DFT results

## Hf<sub>0.5</sub>Zr<sub>0.5</sub>O<sub>2</sub> in the tetragonal P42/nmc phase, clamped to the polar phase's (011) plane at -2% biaxial strain, in its own lowest orientation, one quasi-random Hf16Zr16O64 cell
r2SCAN+rVV10 results
mean bond length of Hf: 2.138 Å
mean bond length of Zr: 2.154 Å